First-principles data

Calculations on Mn3Ni (space group I4/mmm) with r2SCAN yield a net spin moment of 1.2 Bohr magnetons per atom.